Calculated properties

We ran GGA-PBE on ZrC in P63mc (started as P63mc (form 2)) (remark: doubtful: it includes the strain energy of another functional's geometry) and found that its formation energy is -0.38 eV per atom. When ZrC (Fm-3m) is measured, the formation enthalpy is -48.5 kcal/mol (298 K).
We ran GGA-PBEsol on HfZr3O8 in P-4m2 and found that its formation energy is -3.55 eV per atom.